formula & space group & case & functional & workfunction [eV] \\
\hline
SrPd5 & P6/mmm & (10-11) surface, ending in half a plane of Pd over Pd and SrPd2 & r2SCAN meta-GGA & 4.25 \\